According to PBEsol, Sc2TeSe (P63/mmc) has an incompressibility of 82 GPa.
At the PBEsol level, Cu2BaAsP (I4mm) shows an incompressibility of 70 GPa.